First-principles data

formula & symmetry & method & remark & energy of formation [eV per atom] & observed \\
\hline
BPTe4 & I222 & PBEsol+D3 & doubtful: it includes the strain energy of another functional's geometry & 0.30 & - \\
orthorhombic B2 Co1 Pd1 & Pmn2$_{1}$ & PET-OMat-S (machine-learned potential) & - & -0.15 & - \\
tetragonal Bi1 Ga1 O3 & I4/mcm & DFT-PBE & - & -1.41 & - \\
tetragonal Nb1 S8 Ta1 & P422 & DFT-PBE & - & -0.60 & - \\
monoclinic La1 O15 Sr4 V5 & C2/m & PBE+U & - & -2.99 & - \\
hexagonal Hf1 Mo5 N6 & P$\bar{6}$m2 & PET-MAD-S 1.6 (machine-learned potential) & - & -0.54 & - \\
monoclinic Ge4 N8 Pb1 Si1 & C2/m & PET-OMat-S (machine-learned potential) & - & 0.15 & - \\
scheelite-type KO$_{4}$I & - & PBEsol+D3 & - & -0.71 & formation enthalpy = -467.2 kJ/mol (298 K) \\
A15 Nb3Ga & Pm-3n & WC & doubtful: it includes the strain energy of another functional's geometry & -0.18 & - \\
hexagonal Ag3 Gd1 Si2 & P6/mmm & DFT-PBEsol & - & -0.16 & - \\
K2LaAlTe4 & C2/m & vdW-DF-cx & doubtful: it includes the strain energy of another functional's geometry & -1.03 & - \\
cubic C1 Ru4 & Pm$\bar{3}$m & DFT-r2SCAN & - & 0.42 & - \\
trigonal Li4 Ni1 Si2 Zn1 & P$\bar{3}$m1 & DFT-PBE & - & -0.27 & - \\
orthorhombic Al6 Cu2 La1 Ni4 & Immm & DFT-PBE & - & -0.47 & - \\
RbMnHg3F9 & P-6c2 & PBE+U & - & -2.13 & - \\
cubic B4 P1 Sb3 & P$\bar{4}$3m & PET-OMAD-S (machine-learned potential) & - & 0.24 & - \\
tetragonal O2 Zr1 & P4$_{2}$/nmc & SCAN & - & -3.82 & O2 Zr1 (α, monoclinic, P21/c): formation enthalpy = -263.04 kcal/mol (single crystal, 298.15 K) \\
monoclinic In1 Lu1 O3 & C2/m & PBE+D3 & - & -2.64 & - \\
trigonal Pt1 S4 Sn1 & P3m1 & PET-OMat-S+D3(BJ) (machine-learned potential) & - & -0.50 & - \\
monoclinic Ge1 Ni3 Pd1 Si3 & Pm & DFT-PBEsol & - & -0.53 & - \\
trigonal Pd1 Pt1 Si1 & P3m1 & MACE-MPA-0 (machine-learned potential) & - & -0.63 & - \\
monoclinic Al1 As2 Ga3 N2 & Cm & PET-MAD-S 1.6 (machine-learned potential) & - & -0.31 & - \\
CdHgZnS3 & P3m1 & PBE+D3(BJ) & - & -0.57 & - \\
4H-ZnS & P63mc & DFT (LDA) & doubtful: it includes the strain energy of another functional's geometry & -0.88 & ZnS (zincblende, F-43m): formation enthalpy = -206 kJ/mol, or -1.068 eV/atom (298.15 K) \\